Calculated properties

BiInAg(100) surface in No. 44, thickness t = 8.0 Å; RPBE; DOS near E_F (about ±0.2 eV): 0.373 states/eV per atom